## model 4 of a 4H-SiC slab with SiO2-covered polar surfaces, regular C-C bond with added 2 H (charge 0; 0.6 Å into the 4H-SiC from the interface at the Si face (0001) of 4H-SiC; nearest its centre are C at 0.4 Å, H at 1.1 Å and C at 1.3 Å) in a stack
PBEsol on HSE06 geometries results
remark: atoms' shifts narrowly missed their lab check; one small model of the interface; the named bond stays whole, and another breaks
initial-state C 1s binding-energy shift caused by the defect (one atom 0.4 Å from the defect's centre): -0.73 eV
initial-state C 1s binding-energy shift caused by the defect (one atom 1.3 Å from the defect's centre): -0.10 eV
initial-state C 1s binding-energy shift caused by the defect (one atom 1.9 Å from the defect's centre): -0.09 eV
initial-state Si 2p binding-energy shift caused by the defect (one atom 2.5 Å from the defect's centre): -0.15 eV
initial-state Si 2p binding-energy shift caused by the defect (one atom 2.7 Å from the defect's centre): 0.06 eV
initial-state C 1s binding-energy shift caused by the defect (one atom 2.7 Å from the defect's centre): -1.32 eV